DFT results

Within HSE, Zn3STe2 (space group C222) is found to have a ΔE_f of -0.51 eV/atom. BeCdSn2As4 (space group I-42m) was studied in MACE-MPA-0 (machine-learned potential), where its ΔE_f equals -0.14 eV/atom. Nb6RhPt (space group Pm-3) was studied in vdW-DF-cx, where its ΔE_f equals -0.34 eV/atom. Within HSE, In4Al3P6As (space group R3m) is found to have a ΔE_f of -0.47 eV/atom. YCuOTe (space group P4/nmm) was studied in r²SCAN+D3(BJ)-ATM, where its ΔE_f equals -2.05 eV/atom. YCuC2 (space group Amm2) was studied in SCAN (remark: doubtful: it includes the strain energy of another functional's geometry), where its ΔE_f equals -0.14 eV/atom. Na2PtP2 (space group Cmcm) was studied in SCAN (remark: doubtful: it includes the strain energy of another functional's geometry), where its ΔE_f equals -0.58 eV/atom. Pd2S2IBr3 (space group Pm) was studied in r²SCAN+rVV10, where its ΔE_f equals -0.38 eV/atom. NbW (space group Pmm2) was studied in rev-vdW-DF2 (remark: doubtful: it includes the strain energy of another functional's geometry), where its ΔE_f equals 0.11 eV/atom. Within RPA@r²SCAN, CaYNi2 (space group P4/mmm) is found to have a ΔE_f of -0.14 eV/atom. Within PBEsol+D3(BJ), In4Al3P6Sb (space group Cm) (remark: doubtful: it includes the strain energy of another functional's geometry) is found to have a ΔE_f of -0.24 eV/atom. Within r²SCAN+rVV10, HfTi2Se6 (space group P-31m) is found to have a ΔE_f of -1.38 eV/atom.